DFT results

r2SCAN run on monoclinic (P21/c) Hf0.5Zr0.5O2 with Ga on 3.12% of the cation sites and F on 1.56% of the anion sites, stress-free, one quasi-random Zr16Hf15GaO63F cell (remark: not checked against measurements) finished: energy relative to the polar Pca21 phase = -55.2 meV per formula unit
PBEsol run on ZrO2 in the tetragonal P42/nmc structure with Yb replacing 18.8% of the cations, charge-balanced by vacancies on 4.69% of the O sites, relaxed lattice parameters and positions (zero stress), one Zr26Yb6O61 SQS, no configurational averaging (remark: the same calculation in r2SCAN+rVV10 missed its lab check; the polar phase is strongly distorted; nearer to cubic than to tetragonal) finished: energy relative to the polar Pca21 phase = -64.4 meV per formula unit